DFT results

crystal; space group; case; theory; remark; result
InF₃(01-12); -; reaction In* + 3 F* + 3 Hacnac(g) → In vacancy + In(acnac)3(g) + 3 HF(g) (acnac = 4-iminopent-2-en-2-olate) at a top In atom (originally bonded to 6 F), 1.17 nm² surface cell; ωB97M-V//r²SCAN+rVV10; r2SCAN+rVV10 missed its lab check on which materials etch; energy of the overall reaction per atom removed 3.59 eV
Al2Sc; Fd-3m; antisite disorder, long-range order parameter 0.01, where 1 is ordered and 0 random; LDA on PBEsol geometries; "the lattice partly rebuilt itself on relaxing; a cell changed shape, which a film might not allow"; "electronic density of states at the Fermi energy, N(E_F) 0.67 states/(eV atom); E − E_perfect per atom 0.252 eV/atom"
alpha-alumina; R-3c; N at the O position neighboring a vacant O site, total magnetic moment 0 μB for q = +3 and 1 μB for q = +2, metastable configuration at q = +3; HISS; "a lower electronic state was found; the carrier changes its orbital on the way; one vibration describes it poorly; such barriers missed their lab check, and real ones can be far lower"; "Marcus-theory energy barrier to electron capture, initial charge +3 1.36 eV; classical barrier for hole capture at charge state +2 (configuration-coordinate diagram) 0.38 eV; Marcus activation energy for hole capture by the defect in charge state +2 0.37 eV"
Ba-substituted Pbca Hf₀.₅Zr₀.₅O₂ (antipolar orthorhombic), Ba/(all cations) = 3.12%, compensating O vacancy site fraction = 1.56%; -; lattice-matched to the polar phase's (111) plane under +2% biaxial strain, own minimum-energy orientation, cation disorder from a single Zr₁₆Hf₁₅BaO₆₃ SQS; r²SCAN+rVV10; -; "mean net Bader charge of Ba 1.55 e; mean net Bader charge of Hf 2.73 e; mean net Bader charge of Zr 2.69 e; mean net Bader charge of O -1.36 e"